Computed values

compound & system & method & remark & result \\
\hline
non-crystalline HfO$_2$ layer over a non-crystalline Al$_2$O$_3$ underlayer & Hf atom (bonded to 6 O at 2.08 to 2.76 Å and 1 Al at 3.09 Å; 2.1 Å from the defect's centre; 0.4 Å into the amorphous HfO2 from the interface) at an O vacancy (charge -2; 0.5 Å into the amorphous Al2O3 from the interface) in a stack & HSE06 ΔSCF & atoms' shifts narrowly missed their lab check; one small model of the interface; the frozen core made Hf's shifts 21% too large in test molecules & Hf 4f chemical shift relative to the same atom in the absence of the defect -2.11 eV \\
one Ag atom on free-standing graphene with a Stone-Wales defect & where it lands & r²SCAN+rVV10 & this method missed its lab check; the atom heals the defect & distance from the sheet's mid-plane 2.58 Å \\